{"formula": "NaLiTa2O6", "sg": "R3, #146", "case": "V_Ta^{0} center (site 1 of 2), simulation box of 40 atoms", "xc": "HSE06@PBE", "remark": "doubtful", "calculated widest gap near the Fermi level [eV]": 2.867}
{"formula": "Sr2NCl", "sg": "R-3m", "case": "O substituting for N, 25% O", "xc": "PBE+D3(BJ)", "calculated widest gap near the Fermi level [eV]": 1.861, "calculated gap between filled and empty levels [eV]": 0.000}
{"formula": "CdZn5S3Se3", "sg": "P3m1, #156", "xc": "r2SCAN", "calculated widest gap near the Fermi level [eV]": 1.321, "calculated gap between filled and empty levels [eV]": 1.321}
{"formula": "HgSO4", "case": "sheet", "xc": "PBE", "calculated widest gap near the Fermi level [eV]": 2.695, "calculated gap between filled and empty levels [eV]": 2.194}
{"formula": "cubic InN", "case": "V_N^{0} center, simulation box of 32 atoms", "xc": "PBE+D3(BJ)", "calculated widest gap near the Fermi level [eV]": 1.066, "calculated gap between filled and empty levels [eV]": 0.000, "experiment": "undoped InN (zincblende, F-43m): band gap = 0.61 eV (direct)"}
{"formula": "TaNbO5", "sg": "Pm", "case": "Cl substituting for O (site 2 of 5), 5% Cl", "xc": "PBE", "calculated widest gap near the Fermi level [eV]": 1.945, "calculated gap between filled and empty levels [eV]": 0.000}
{"formula": "cubic pyrochlore Ca2Nb2O7", "case": "Ta_Nb center, 1 out of 8", "xc": "PBE", "calculated widest gap near the Fermi level [eV]": 1.659, "calculated gap between filled and empty levels [eV]": 1.659, "experiment": "undoped Ca2Nb2O7 (phase not stated): band gap = 4.3 eV (powder)"}
{"formula": "CuPt-ordered In0.5Ga0.5As", "case": "V_As^{0} center (next to 3 Ga and 1 In), simulation box of 28 atoms", "xc": "PBEsol", "calculated widest gap near the Fermi level [eV]": 0.318, "calculated gap between filled and empty levels [eV]": 0.000, "experiment": "In0.5Ga0.5As (alloy, F-43m): band gap = 0.72 eV (polycrystal, 300 K, direct, n = 5e16 to 2.5e18 cm-3, photoconductivity)"}